{"compound": "pristine NiSi(010) in the Pnma setting with b as the smallest lattice parameter", "system": "surface Si atom (bonded to 4 Ni, and to O of the adsorbate; 0.1 Å above the adsorbate-free surface's top heavy atom) beside adsorbed atomic O, coverage 0.89 per nm²", "method": "r2SCAN ΔSCF on r2SCAN+rVV10 geometries", "remark": "its lab check passed, but had no case like this; the thin slab distorts; the surface is metastable, as it has a lower form; a bond of the surface opens", "Si 2p3/2 BE (vs. E_F, one-point calibration to experiment) [eV]": 99.77, "Si 2p3/2 binding energy shift relative to the substrate peak [eV]": 0.20, "initial-state contribution to the Si 2p3/2 core-level shift relative to the substrate peak [eV]": 0.23, "ΔBE_final(Si 2p3/2) vs. substrate peak [eV]": -0.03}
{"compound": "pristine (0001) facet of α-phase Al₂O₃", "system": "Si atom (in C3H9OSi; bonded to O and 2 C, and to O of the surface) of reacted SiMe3(OMe) (split into C3H9OSi (on Al and O) and CH3 (on Al)), coverage 0.73 per nm²", "method": "r2SCAN ΔSCF on r2SCAN+rVV10 geometries", "remark": "its lab check passed, but had no case like this; other products may be lower", "Si 2p3/2 binding energy (referenced to the vacuum level of the adsorbate-free surface, calibrated to one measured line) [eV]": 107.23}
{"compound": "bare Si(100) p(2×2) surface with tilted dimers", "system": "surface Si atom (bonded to H and 3 Si; 0.3 Å below the adsorbate-free surface's top heavy atom) beside reacted EtSH (split into C2H5S (on Si) and H (on Si)), coverage 0.85 per nm²", "method": "HSE06 ΔSCF on r2SCAN+rVV10 geometries", "remark": "its lab check passed, but had no case like this; other products may be lower", "Si 2p3/2 binding energy (referenced to the vacuum level of the adsorbate-free surface, calibrated to one measured line) [eV]": 104.35, "Si 2p3/2 binding energy shift relative to the substrate peak [eV]": 0.06}
{"compound": "a-SiO₂ with OH coverage of 4.1 nm⁻²", "system": "surface Si atom (bonded to 4 O, and to O of the adsorbate; 1.5 Å below the adsorbate-free surface's top heavy atom) beside intact adsorbed Hf(OMe)4, coverage 0.69 per nm²", "method": "r2SCAN ΔSCF on r2SCAN+rVV10 geometries", "remark": "its lab check passed, but had no case like this; one small patch, and a learned potential made the glass; the surface is metastable, as it has a lower form", "Si 2p3/2 binding energy (referenced to the vacuum level of the adsorbate-free surface, calibrated to one measured line) [eV]": 109.06, "Si 2p3/2 binding energy shift relative to the substrate peak [eV]": 0.20, "initial-state contribution to the Si 2p3/2 core-level shift relative to the substrate peak [eV]": 0.36, "ΔBE_final(Si 2p3/2) vs. substrate peak [eV]": -0.16}
{"compound": "CoSi₂(111) (bare, Si-Co-Si termination)", "system": "surface Si atom (bonded to 3 Co and 2 Si, and to F of the adsorbate; 0.1 Å above the adsorbate-free surface's top heavy atom; one of 2 alike) beside reacted SF6 (split into F3S (on Co) and 3 × F (on Si)), coverage 0.91 per nm²", "method": "PBEsol ΔSCF on r2SCAN+rVV10 geometries", "remark": "its lab check passed, but had no case like this; other products may be lower", "Si 2p3/2 BE (vs. E_F, one-point calibration to experiment) [eV]": 100.19, "Si 2p3/2 binding energy shift relative to the substrate peak [eV]": 0.61}
{"compound": "amorphous InGaZnO4 with 6.9 OH per nm²", "system": "Si atom (bonded to H and 3 Cl, and to O of the surface) of intact adsorbed SiHCl3, coverage 0.86 per nm²", "method": "PBEsol ΔSCF on r2SCAN+rVV10 geometries", "remark": "its lab check passed, but had no case like this; one small patch, and a learned potential made the glass; the surface is metastable, as it has a lower form; at best metastable, as a reacted form is lower; a bond of the surface opens", "Si 2p3/2 binding energy (referenced to the vacuum level of the adsorbate-free surface, calibrated to one measured line) [eV]": 107.03}
{"compound": "amorphous Si3N4 with 4.3 NH2 and 4.3 NH per nm²", "system": "surface Si atom (bonded to 3 N, and to O of the adsorbate; 1.9 Å below the adsorbate-free surface's top heavy atom) beside adsorbed atomic O, coverage 0.86 per nm²", "method": "PBEsol ΔSCF on r2SCAN+rVV10 geometries", "remark": "its lab check passed, but had no case like this; one small patch, and a learned potential made the glass; the surface is metastable, as it has a lower form; a bond of the surface opens", "Si 2p3/2 binding energy (referenced to the vacuum level of the adsorbate-free surface, calibrated to one measured line) [eV]": 105.33, "Si 2p3/2 binding energy shift relative to the substrate peak [eV]": 0.22}
{"compound": "clean (111) facet of bixbyite-structured In₂O₃", "system": "Si atom (in C3H9Si; bonded to 3 C, and to O of the surface) of the adsorbed product of the step SiMe3(NMe2) → SiMe3* + NMe2*, coverage 0.56 per nm²", "method": "HSE06 ΔSCF on r2SCAN+rVV10 geometries", "remark": "its lab check passed, but had no case like this; the product may have lower forms", "Si 2p3/2 binding energy (referenced to the vacuum level of the adsorbate-free surface, calibrated to one measured line) [eV]": 105.91}
{"compound": "gaseous diethoxy(methyl)silane (SiHMe(OEt)2)", "system": "Si atom (bonded to H, 2 O and C), isolated molecule", "method": "PBEsol ΔSCF on r2SCAN+rVV10 geometries", "Si 2p3/2 binding energy (referenced to the vacuum level, calibrated to one measured line) [eV]": 106.90, "Si 2p3/2 binding energy shift relative to Si bonded to 4 H in gas-phase SiH₄ [eV]": -0.20}
{"compound": "uncovered (110) face of molybdenum", "system": "Si atom (bonded to 2 N and 2 C) of intact adsorbed SiMe2(NMe2)2, coverage 0.89 per nm²", "method": "RPBE ΔSCF on r2SCAN+rVV10 geometries", "remark": "its lab check passed, but had no case like this; at best metastable, as a reacted form is lower; the hole is probably overscreened in this small cell", "Si 2p3/2 BE (vs. E_F, one-point calibration to experiment) [eV]": 102.05}
{"compound": "uncovered (0001) face of ruthenium", "system": "Si atom (in C3H9Si; bonded to 3 C, and to Ru of the surface) of the adsorbed product of the step SiMe3(NMe2) → SiMe3* + NMe2*, coverage 0.99 per nm²", "method": "PBEsol ΔSCF on r2SCAN+rVV10 geometries", "remark": "its lab check passed, but had no case like this; the product may have lower forms", "Si 2p3/2 BE (vs. E_F, one-point calibration to experiment) [eV]": 99.10}
{"compound": "bare C54-TiSi2(001)", "system": "surface Si atom (bonded to 2 Si and 4 Ti, and to C of the adsorbate; level with the adsorbate-free surface's top heavy atom) beside intact adsorbed CF3COOH, coverage 0.64 per nm²", "method": "r2SCAN ΔSCF on r2SCAN+rVV10 geometries", "remark": "its lab check passed, but had no case like this; the thin slab distorts; the surface is metastable, as it has a lower form", "Si 2p3/2 BE (vs. E_F, one-point calibration to experiment) [eV]": 99.38, "Si 2p3/2 binding energy shift relative to the substrate peak [eV]": 0.40, "initial-state contribution to the Si 2p3/2 core-level shift relative to the substrate peak [eV]": 0.35, "ΔBE_final(Si 2p3/2) vs. substrate peak [eV]": 0.05}